DFT results

compound & system & method & remark & reaction energy for dissociation at 0 K [eV] \\
\hline
the gas-phase dissociation HfCl4(PH3)⁺ → HfCl3(PH3) + Cl⁺ & - & ωB97M-V//ωB97X-D3(BJ) & not checked against measurements & 8.35 \\
gas-phase dissociation MoMeCl⁺ → MoCl + CH3⁺ & - & ωB97M-V//ωB97X-D3(BJ) & not checked against measurements & 4.08 \\
dissociation of gas-phase AlH₃(NH₃)⁺ into AlH₂(NH₃)⁺ and H & - & ωB97M-V//ωB97X-D3(BJ) & not checked against measurements & 0.30 \\
the gas-phase dissociation Nb(NMe2)3⁺ → Nb(NMe2)2 + NMe2⁺ & - & ωB97M-V//ωB97X-D3(BJ) & not checked against measurements; a ground state's spin is unsure; the ion is taken intact, though it has a lower isomer & 7.09 \\
dissociation of gas-phase InOF⁺ into InF⁺ and O & - & ωB97M-V//ωB97X-D3(BJ) & not checked against measurements & 2.20 \\
gas-phase dissociation Ta(NtBu)(NH2)2⁻ → Ta(NH2)2 + NtBu⁻ & - & ωB97M-V//ωB97X-D3(BJ) & not checked against measurements & 6.13 \\
dissociation of gas-phase TaOCl₂⁺ into TaOCl⁺ and Cl & - & ωB97M-V//ωB97X-D3(BJ) & not checked against measurements & 4.49 \\
gas-phase dissociation Ru(allyl)Br(CO)3⁺ → Ru(allyl)Br(CO)2 + CO⁺ & - & ωB97M-V//ωB97X-D3(BJ) & not checked against measurements & 7.36 \\
dissociation of WCl(OH)⁺ into WCl⁺ and OH in the gas phase & - & ωB97M-V//ωB97X-D3(BJ) & not checked against measurements & 5.48 \\
the gas-phase dissociation TaF4(SMe)⁺ → TaF4 + SMe⁺ & - & ωB97M-V//ωB97X-D3(BJ) & not checked against measurements & 3.13 \\
loss of Br⁺ from gas-phase HfOBr⁺ leaving neutral HfO & - & ωB97M-V//ωB97X-D3(BJ) & not checked against measurements & 7.57 \\
gas-phase dissociation TiCp2Cl⁻ → TiCp2 + Cl⁻ & - & ωB97M-V//ωB97X-D3(BJ) & not checked against measurements & 1.49 \\
gas-phase dissociation Si(iBu)Cl2⁺ → SiCl2 + iBu⁺ (rearranged) & - & ωB97M-V//ωB97X-D3(BJ) & not checked against measurements; unsure, as CCSD(T) disagrees & 1.37 \\
the gas-phase dissociation HfCl3(NC4H8)⁻ → HfCl3 + NC4H8⁻ & ligand: pyrrolidino & ωB97M-V//ωB97X-D3(BJ) & not checked against measurements & 4.29 \\
the gas-phase dissociation PdCl⁺ → Pd + Cl⁺ & - & ωB97M-V//ωB97X-D3(BJ) & not checked against measurements & 5.99 \\
gas-phase dissociation PhCOOH⁺ → C7H5O2⁺ (SMILES [O]C(=O)c1ccccc1) (rearranged) + H & parent molecule: benzoic acid & ωB97M-V//ωB97X-D3(BJ) & not checked against measurements & 2.70 \\
the gas-phase dissociation NbCl5(CO)⁻ → NbCl4(CO)⁻ + Cl & - & ωB97M-V//ωB97X-D3(BJ) & not checked against measurements & 3.11 \\
gas-phase dissociation ScHEt2⁻ (rearranged) → ScHEt + C2H5⁻ & - & ωB97M-V//ωB97X-D3(BJ) & not checked against measurements & 3.46 \\
dissociation of Ni(CO)₃(N₂)⁺ into Ni(CO)₂(N₂)⁺ and CO in the gas phase & - & ωB97M-V//ωB97X-D3(BJ) & not checked against measurements; far from the other functionals; the double hybrid and the other functionals disagree & 0.79 \\
gas-phase dissociation Si(vinyl)F3⁺ → SiF3⁺ + C2H3 & - & ωB97M-V//ωB97X-D3(BJ) & not checked against measurements & 3.14 \\
gas-phase dissociation Ag(allyl)⁻ → Ag + allyl⁻ & - & ωB97M-V//ωB97X-D3(BJ) & not checked against measurements & 1.50 \\
the gas-phase dissociation NbCl5(CO)⁺ → NbCl4(CO) + Cl⁺ & - & ωB97M-V//ωB97X-D3(BJ) & not checked against measurements & 5.68 \\
gas-phase dissociation Ta(tBu)Cl4⁻ → Ta(tBu)Cl3 + Cl⁻ & - & ωB97M-V//ωB97X-D3(BJ) & not checked against measurements & 2.36 \\
gas-phase fragmentation [MoCl₅(NCO)]⁺ (rearranged structure) → Cl⁺ + MoCl₄(NCO) & - & ωB97M-V//ωB97X-D3(BJ) & not checked against measurements; far from the other functionals & 5.27 \\
gas-phase dissociation CuCp(NH3)⁺ → Cu(NH3) + Cp⁺ & - & ωB97M-V//ωB97X-D3(BJ) & not checked against measurements & 4.86 \\
AsN⁻(g) → As⁻(g) + N(g) & parent molecule: arsenic mononitride & ωB97M-V//ωB97X-D3(BJ) & not checked against measurements & 4.29 \\
gas-phase dissociation HfCl3(OSiMe3)⁺ → HfCl2(OSiMe3) + Cl⁺ & - & ωB97M-V//ωB97X-D3(BJ) & not checked against measurements & 8.73 \\
gas-phase dissociation RuCpCl(CO)2⁻ → RuCp(CO)2⁻ + Cl & - & ωB97M-V//ωB97X-D3(BJ) & not checked against measurements & 2.73 \\
loss of Br⁺ from gas-phase CF₂Br⁺ leaving neutral CF₂ & - & ωB97M-V//ωB97X-D3(BJ) & not checked against measurements & 4.71 \\
dissociation of FeF₃⁻ into FeF₂ and F⁻ in the gas phase & - & ωB97M-V//ωB97X-D3(BJ) & not checked against measurements; unsure, as CCSD(T) disagrees & 3.54 \\
reaction MoF₅(SH)⁺(g, rearranged) → MoF₄(SH)⁺(g) + F(g) & - & ωB97M-V//ωB97X-D3(BJ) & not checked against measurements & 2.94 \\
unimolecular decomposition of the isolated Mg(NCO)₂ cation to Mg(NCO) + NCO⁺ & - & ωB97M-V//ωB97X-D3(BJ) & not checked against measurements & 5.88 \\